DFT results

zinc titanium nitride (ZnTiN₂) (I4₁/amd) by DFT-HSE06 → energy of formation -0.84 eV per atom
ScC2 (C2/c) by DFT-HSE06 → energy of formation -0.22 eV per atom
Sn6S5 (C2/m) by DFT-r2SCAN → energy of formation -0.28 eV per atom
Ti₃STe₅ (P3m1) by HSE06+D3(BJ) (remark: doubtful: it includes the strain energy of another functional's geometry) → energy of formation -0.92 eV per atom
NiAu₅In₂ (Pmm2) by DFT-PBEsol → energy of formation -0.11 eV per atom
ZnPbSeTe (P3m1) by DFT-r2SCAN → energy of formation -0.47 eV per atom
Pt₅Cd (Cmmm) by rVV10 (remark: doubtful: it includes the strain energy of another functional's geometry) → energy of formation -0.11 eV per atom
Mg₂Co₂Sn (P4/mbm) by DFT-HSE06 (remark: doubtful: it relaxed to a cell whose proportions differ from the given one's by over 8%) → energy of formation 0.01 eV per atom